Calculated properties

Formula; Space group; Case; Functional; Result; experimental value
monoclinic NaO₄PZn; P2₁/c; -; hybrid DFT (HSE06); "clamped-ion dielectric permittivity ε(∞) 2.33; n 1.53; optical anisotropy Δn 0.008; normal-incidence reflectance below the band gap 0.043; electronic part of the polarisability (α_el) 7.00 Å³ per formula unit"; -
rhombohedral InPSZn; R3m; for T = 300 K; DFT (r2SCAN); "median mean free path Λ of thermal energy carriers 170 nm; median group speed of heat-conducting phonon modes 2.5 km/s; median relaxation time τ of the heat carriers 64 ps"; -
CaY2ZrO6; R3; at 600 K; DFT (r2SCAN); "lattice contribution to the thermal conductivity parallel to a 4.7 W/(m·K); lattice thermal conductivity along [010] 4.7 W/(m·K); c-axis lattice thermal conductivity 4.2 W/(m·K)"; -
hexagonal Al₉BCaO₁₈Zr; P6₃/m; -; DFT (r2SCAN); "clamped-ion dielectric permittivity ε(∞) 3.25; ionic dielectric constant 9.22; n 1.80; optical anisotropy Δn 0.040; normal-incidence reflectance below the band gap 0.082; electronic part of the polarisability (α_el) 28.5 Å³ per formula unit"; refractive index 1.816 (painite, at 589 nm, in the basal plane), size of the birefringence 0.029 (painite, single crystal, at 589 nm)
rhombohedral Al₂Se₆Zn₃; R3; -; hybrid DFT (HSE06); "clamped-ion dielectric permittivity ε(∞) 5.59; n 2.36; optical anisotropy Δn 0.031; normal-incidence reflectance below the band gap 0.164; electronic part of the polarisability (α_el) 38.0 Å³ per formula unit"; -
orthorhombic AgSe₃ThTl; Cmcm; -; r2SCAN+rVV10; "average phonon frequency of the Tl atoms 36 1/cm; average phonon frequency of the Ag atoms 87 1/cm; average phonon frequency of the Th atoms 96 1/cm; average phonon frequency of the Se atoms 133 1/cm"; -
rock-salt ScP; Fm-3m; -; DFT (r2SCAN); "electron–phonon coupling constant λ 0.11; relative contribution of the three lowest phonon branches to λ 18 %; superconducting critical temperature T_c 0.00 K; superconducting Tc from anisotropic theory 0.00 K; γ (with electron-phonon mass enhancement) 0.53 mJ/(K² mol of formula units); total DOS at the Fermi level (both spins) 0.10 per eV per atom"; -
monoclinic Cr₅KS₈; C2/m; for T = 300 K; DFT (r2SCAN); "median speed of heat-carrying phonons along the lowest-κ direction 1.9 km/s; median τ_ph (heat carriers, lowest-κ direction) 9.8 ps"; -
cubic Ac₃CsF₁₀; Fm3̄m; -; DFT (r2SCAN); "vibrational Helmholtz free energy at 50 K 34 meV per atom; vibrational Helmholtz free energy at 100 K 29 meV per atom; vibrational Helmholtz free energy at 200 K 10 meV per atom; vibrational Helmholtz free energy at 298 K -21 meV per atom; vibrational Helmholtz free energy at 600 K -155 meV per atom; vibrational Helmholtz free energy at 1000 K -392 meV per atom"; -
monoclinic AgO₈RuS₂; C2/m; -; DFT (r2SCAN); "vibrational Helmholtz free energy at 50 K 88 meV per atom; vibrational Helmholtz free energy at 100 K 86 meV per atom; vibrational Helmholtz free energy at 200 K 76 meV per atom; vibrational Helmholtz free energy at 298 K 59 meV per atom; vibrational Helmholtz free energy at 600 K -24 meV per atom; vibrational Helmholtz free energy at 1000 K -185 meV per atom"; -
orthorhombic P₁₀Zn₇; Fdd2; holes; r2SCAN + SOC; "thermopower S with 1e+18 carriers/cm³ at 900 K 741 μV/K; thermopower S with 1e+19 carriers/cm³ at 900 K 543 μV/K; thermopower S with 1e+20 carriers/cm³ at 900 K 346 μV/K; thermopower S with 1e+21 carriers/cm³ at 900 K 162 μV/K"; -
K2Te2O5; P21/c; at 300 K; DFT (r2SCAN); "κ_L along a in a single 100 nm grain 0.91 W/(m·K); κ_L ∥ b (within one 100 nm grain) 0.83 W/(m·K); κ_L along c in a single 100 nm grain 1.3 W/(m·K)"; -